When the reaction Ge-O-H* + ZrCl4 → Ge-O-ZrCl3* + HCl (next cycle's ligand exchange; following O-H* + GeCl4 → O-GeCl3* + HCl and then O-GeCl3* + H2O → O-GeCl2(OH)* + HCl and then O-GeCl2(OH)* + H2O → O-GeCl(OH)2* + HCl and then O-GeCl(OH)2* + H2O → O-Ge(OH)3* + HCl; the grafted Ge is bonded to one O of the surface) on α-cristobalite SiO2(101) with a single-silanol density of 4.9 nm⁻² (slab area 1.63 nm² per cell) is calculated with HSE06-D3(BJ)//r²SCAN+rVV10, the post-reaction slab LUMO (vs. vacuum, any volatile product removed) is -2.66 eV.